{"compound": "perovskite SrTiO3 with 6 Ti replaced by Sn in a supercell of 8 formula units", "system": "one SQS realization, zero-stress geometry, s.g. P21, a ≤ b ≤ c in pseudocubic notation", "method": "PBEsol on r²SCAN+rVV10 geometries", "remark": "not checked against measurements", "mean Born effective charge of Ti along a [e]": 6.07, "mean Born effective charge of Ti along b [e]": 5.75, "mean Born effective charge of Ti along c [e]": 5.79, "mean Born effective charge of O along a [e]": -2.41, "mean Born effective charge of O along b [e]": -2.46, "mean Born effective charge of O along c [e]": -2.47}
{"compound": "gas-phase bond fission of GeClI3 yielding GeClI2 + I", "method": "PBE0-D3(BJ)//ωB97X-D3(BJ)", "remark": "not checked against measurements", "bond dissociation energy at 0 K [eV]": 2.35}
{"compound": "GaN (hexagonal, P63mc) with 6.25% Zn occupancy on the Ga site (2.7×10²¹ cm⁻³)", "system": "periodic dopants in charge state q = 0, undoped lattice parameters from r2SCAN, w/o SOC", "method": "r2SCAN", "remark": "not checked against measurements", "Fermi level below the valence band edge (undoped host with as many holes in rigid bands) [eV]": 0.269, "density of states at the Fermi level (undoped host with as many holes in rigid bands) [per eV per cm³]": 1.6e+22}
{"compound": "clean Ru(0001)", "system": "C atom (in C12H13Ru; bonded to H, 2 C and Ru; C-C 1.44 to 1.52 Å, C-Ru 2.19 Å) of reacted (benzene)(1,3-cyclohexadiene)ruthenium (split into C12H13Ru (on Ru) and H (on Ru)), areal coverage of 0.99 per square nanometer", "method": "PBEsol ΔSCF on r²SCAN+rVV10 geometries", "remark": "its lab check passed, but had no case like this; other products may be lower", "core-level C 1s binding energy (from the Fermi level, calibrated to one measured line) [eV]": 283.92}
{"compound": "amorphous InGaZnO4 (cooled at 270 K/ps)", "system": "O atom (bonded to 3 In and 1 Zn; 2.96 Å from the defect) at an O vacancy holding one H (charge +1; as H on metal; the missing O was bonded to 1 In, 1 Ga and 1 Zn; nearest metals Ga at 1.8 Å, Zn at 1.9 Å, In at 2.2 Å, Zn at 3.2 Å and Ga at 3.2 Å)", "method": "r2SCAN", "remark": "such values missed their lab check; a learned potential made the glass", "quadrupole coupling C_Q of ¹⁷O [MHz]": 1.84, "field-gradient asymmetry η": 0.82}
{"compound": "a free-standing (-111) film of 5 cation layers cut from monoclinic (P21/c) HfO2", "system": "with 2 × (O replaced by NH) on each face per 44 Å² cell", "method": "r²SCAN+rVV10", "remark": "not checked against measurements", "surface stress along the cell's 6.69 Å edge (positive if tensile) [N/m]": 3.40, "surface stress perpendicular to the cell's 6.69 Å edge (positive if tensile) [N/m]": 2.77, "magnitude of the shear surface stress along the cell's 6.69 Å edge [N/m]": 0.08}
{"compound": "Cu in place of one Ni atom in the top plane of the ferromagnetic Ni(100) surface", "method": "r²SCAN+rVV10 on rescaled rev-vdW-DF2 geometries", "remark": "the same calculation in rev-vdW-DF2 missed its lab check on pure metals", "substitution energy (Cu taken from solid Cu, Ni returned to ferromagnetic solid Ni) [eV]": -0.17, "segregation energy (from the like site 5.2 Å deep, negative if this site is favored) [eV]": -0.37}
{"compound": "cubic NiAl (nickel monoaluminide)", "space_group": "Pm-3m", "system": "[1-11]-oriented step edge on the (110) face, non-reconstructed (3 2 -1) vicinal slab, 1 ML step height, 5.8 Å terrace width", "method": "RPBE on rescaled PBEsol geometries", "remark": "the same calculation in r2SCAN+rVV10 missed its lab check", "step formation energy per period [meV]": 617, "step formation energy per length [meV/Å]": 122.2}
{"compound": "anatase-phase TiO2 in which 2 Ga and 2 Sb replace Ti atoms in a cell of 8 formula units", "system": "stress-free, lowest-energy arrangement identified", "method": "r²SCAN+rVV10", "remark": "this method missed its lab check; these methods wrongly put other TiO2 phases below rutile", "energy relative to the rutile phase [meV per formula unit]": 178.8}
{"compound": "amorphous In-Ga-Zn oxide (In:Ga:Zn = 1:3:2)", "system": "Ga atom (bonded to 4 O; 3.63 Å from the defect) at interstitial H (charge -1; as a hydroxyl; nearest metals Zn at 2.4 Å, Zn at 2.5 Å, Ga at 2.5 Å, Zn at 2.8 Å and In at 3.1 Å)", "method": "HSE06 on r²SCAN geometries", "remark": "such values missed their lab check; a learned potential made the glass; metals trap two of the electrons, and in HSE06 such forms are almost never as stable as charge +1; includes a lasting rearrangement of the glass", "quadrupole coupling C_Q of ⁷¹Ga [MHz]": -22.5}
{"compound": "borophosphosilicate glass (BPSG) with 3 B and 2 P atoms per 14 Si atoms (Si28B6P4O75 cell)", "system": "reaction Si-O + NH3 → Si-NH2 + H-O of one molecule with one Si-O bond, site selected as typical, Si–O distance 1.61 Å, first shell of 4 O for the attacked Si and 2 Si for the leaving O, Si–O–Si = 139°", "method": "PBE0-D3(BJ) on r²SCAN+rVV10 geometries", "remark": "the same calculation in r2SCAN+rVV10 missed its lab check on reaction energies; the glass is a bond-switching model; other bonds change too", "reaction energy (from the free gas and the empty glass, negative if favourable) [eV]": 0.73}
{"compound": "clean Cu(111)", "system": "tetrakis(dimethylamido)hafnium adsorbed on a full inhibitor layer of thiophene (bound by thiophene → C4H3S* + ½ H2; 4.7 per nm²), lateral cell area: 1.48 nm²", "method": "rev-vdW-DF2//r²SCAN+rVV10", "remark": "not checked against measurements", "molecular adsorption energy (negative if bound) [eV]": -0.47}
{"compound": "C15 CaPd2", "space_group": "Fd-3m", "system": "r2SCAN-optimized geometry", "method": "PBEsol", "product ρλ of resistivity and mean free path (constant mean free path) [×10⁻¹⁶ Ω m²]": 13.8}
{"compound": "m-Hf0.5Zr0.5O2 (space group P21/c) with substitutional Al at 12.5% and Ce at 6.25% of cation sites plus charge-compensating vacancies at 3.12% of O sites", "system": "zero pressure, one Hf13Zr13Al4Ce2O62 SQS", "method": "r²SCAN+rVV10", "mean Bader charge of Al [e]": 2.59, "mean Bader charge of Hf [e]": 2.71, "mean Bader charge of Zr [e]": 2.68, "mean Bader charge of Ce [e]": 2.39, "mean Bader charge of O [e]": -1.38}
{"compound": "amorphous In-Ga-Zn oxide (In:Ga:Zn = 4:1:1)", "system": "O vacancy (charge +1; the missing O was bonded to 4 In; nearest metals In at 2.2 Å, In at 2.2 Å, In at 2.3 Å, In at 2.7 Å and In at 3.8 Å)", "method": "r2SCAN", "remark": "not checked against measurements; a learned potential made the glass; it may ionize in a larger cell; this form is never the stable one in HSE06", "standard deviation of the whole ESR pattern from In, Ga and H hyperfine splittings [mT]": 187.9, "standard deviation of the whole ESR pattern from In, Ga and H hyperfine splittings (without the nucleus that adds most) [mT]": 95.2, "participation ratio of the spin (as a share of a cell of about 170 atoms)": 0.120}
{"compound": "bare α-Al2O3(0001)", "system": "C atom (bonded to H and 2 C; C-C 1.40 to 1.41 Å; one of 2 alike) of intact adsorbed ZrCp(NMe2)3, coverage 0.73 per nm²", "method": "PBEsol ΔSCF on r²SCAN+rVV10 geometries", "remark": "its lab check passed, but had no case like this; partly dissociated, with a bond stretched by over 18%; at best metastable, as a reacted form is lower", "core-level C 1s binding energy (from the vacuum level of the adsorbate-free surface, calibrated to one measured line) [eV]": 289.50}